the intermediate that forms when the F⁻ ion cleaves the Al–O bond of an aqueous AlF2(H2O)-OAl(OH)2(H2O) cluster representing Al2O3 (3 further explicit waters, etchant at 1 mol/L, a path on which the metal first binds the new group; at this point: with the bond whole and a new group other than water on the metal) was studied in ωB97M-V/SMD//B3LYP-D4, where its Wiberg bond index (WBI) for the Al-O bond to the departing group equals 0.34, its IAO-derived charge of the aluminum center equals 1.51 e and its partial charge on the leaving oxygen from intrinsic atomic orbital analysis equals -0.89 e.
the second intermediate in the aqueous cleavage of the Al-O bond of Al(OH)2(H2O)-OSi(OH)3 (a cluster model of a silicate of Al) by H3PO4 (3 further explicit waters, etchant at 1 mol/L, a path on which the metal first binds the new group; at this point: with the bond whole and a new group other than water on the metal) was studied in ωB97M-V/SMD//B3LYP-D4, where its Wiberg bond index (WBI) for the Al-O bond to the departing group equals 0.56, its IAO-derived charge of the aluminum center equals 1.49 e and its partial charge on the leaving oxygen from intrinsic atomic orbital analysis equals -1.07 e.